DFT results

Compound	Case	Functional	Remark	Result
aqueous-phase deprotonation [Co(C₃H₄N₂)₂(H₂O)₄]²⁺ → [Co(C₃H₄N₂)₂(OH)(H₂O)₂]⁺ + H⁺ + H₂O	ligand, in any protonation state: imidazole	PBE0-D3(BJ)/SMD//B3LYP-D4 with no outer waters and a literature proton hydration energy	the same calculation in ωB97M-V/SMD missed its lab check; the method's mean absolute error on like measurements is 4.1 log units	pKa value at 25 °C 11.2
the aqueous equilibrium [TeO(C2O4)(OH)3]⁻ + H2O ⇌ [TeO(C2O4)(OH)4]²⁻ + H⁺	ligand, in any protonation state: oxalate	ωB97M-V/C-PCM//B3LYP-D4 with no outer waters and a literature proton hydration energy	the same calculation in ωB97M-V/SMD missed its lab check	pKa value at 25 °C 9.8
the aqueous equilibrium [Co(C2H4NO2)(H2O)4]²⁺ ⇌ [Co(C2H4NO2)(OH)(H2O)3]⁺ + H⁺	ligand, in any protonation state: glycinate	PBE0-D3(BJ)/SMD//B3LYP-D4 with no outer waters and a literature proton hydration energy	the same calculation in ωB97M-V/SMD missed its lab check; the method's mean absolute error on like measurements is 4.1 log units	pKa value at 25 °C 1.1
the aqueous equilibrium [Sn(C5H7O2)(H2O)2]⁺ ⇌ [Sn(C5H7O2)(OH)(H2O)] + H⁺	ligand, in any protonation state: acetylacetonate	ωB97M-V/SMD//B3LYP-D4 with no outer waters and a literature proton hydration energy	this method missed its lab check; the method's mean absolute error on like measurements is 4.1 log units	pKa value at 25 °C 3.6; standard Gibbs free energy change for the reaction at 25 °C 20.4 kJ mol⁻¹
loss of H⁺ from [Pt(CH₃N₅)(OH)(H₂O)₂]⁺ to give [Pt(CH₂N₅)(OH)(H₂O)₂] in water	ligand, in any protonation state: 5-aminotetrazolate	ωB97M-V/SMD//B3LYP-D4 with 12 explicit outer waters	this method missed its lab check; the method's mean absolute error on like measurements is 1.6 log units	pKa value at 25 °C 3.5; standard Gibbs free energy change for the reaction at 25 °C 20.2 kJ mol⁻¹
aqueous-phase deprotonation [Cr(C₂H₈N₂)(H₂O)₄]³⁺ → [Cr(C₂H₈N₂)(OH)(H₂O)₃]²⁺ + H⁺	ligand, in any protonation state: ethylenediamine	PBE0-D3(BJ)/SMD//B3LYP-D4 with 12 explicit outer waters	the same calculation in ωB97M-V/SMD missed its lab check; the method's mean absolute error on like measurements is 2.2 log units	pKa value at 25 °C 0.8
the aqueous equilibrium [Pt(C2H3O2)(H2O)3]⁺ ⇌ [Pt(C2H3O2)(OH)(H2O)2] + H⁺	ligand, in any protonation state: acetate	r2SCAN-D4/SMD//B3LYP-D4 with no outer waters and a literature proton hydration energy	the same calculation in ωB97M-V/SMD missed its lab check; the method's mean absolute error on like measurements is 4.0 log units	pKa value at 25 °C 1.6
the aqueous equilibrium [TiO(C2H3O2)2(H2O)2] ⇌ [Ti(C2H3O2)2(OH)3]⁻ + H⁺	ligand, in any protonation state: acetate	r2SCAN-D4/SMD//B3LYP-D4 with 12 explicit outer waters	the same calculation in ωB97M-V/SMD missed its lab check; the method's mean absolute error on like measurements is 2.6 log units	pKa value at 25 °C 2.7
aqueous-phase deprotonation [Hf(C₆H₄O₂)(H₂O)₆]²⁺ → [Hf(C₆H₄O₂)(OH)(H₂O)₄]⁺ + H⁺ + H₂O	ligand, in any protonation state: catecholate	ωB97M-V/C-PCM//B3LYP-D4 with no outer waters and a literature proton hydration energy	the same calculation in ωB97M-V/SMD missed its lab check	pKa value at 25 °C -8.5
loss of H⁺ from [Mg(C₂H₄NO₂)(H₂O)₄]⁺ to give [Mg(C₂H₄NO₂)(OH)(H₂O)₃] in water	ligand, in any protonation state: glycinate	PBE0-D3(BJ)/SMD//B3LYP-D4 with 12 explicit outer waters	the same calculation in ωB97M-V/SMD missed its lab check; the method's mean absolute error on like measurements is 2.2 log units	pKa value at 25 °C 8.8
the aqueous equilibrium [Y(C6H6O7)(H2O)5]⁺ ⇌ [Y(C6H5O7)(H2O)5] + H⁺	ligand, in any protonation state: citrate	r2SCAN-D4/SMD//B3LYP-D4 with no outer waters and a literature proton hydration energy	the same calculation in ωB97M-V/SMD missed its lab check; the method's mean absolute error on like measurements is 4.0 log units	pKa value at 25 °C 2.2
the aqueous equilibrium [Cr(C2O4)(H2O)4]⁺ ⇌ [Cr(C2O4)(OH)(H2O)3] + H⁺	ligand, in any protonation state: oxalate	PBE0-D3(BJ)/SMD//B3LYP-D4 with no outer waters and a literature proton hydration energy	the same calculation in ωB97M-V/SMD missed its lab check; the method's mean absolute error on like measurements is 4.1 log units	pKa value at 25 °C 1.8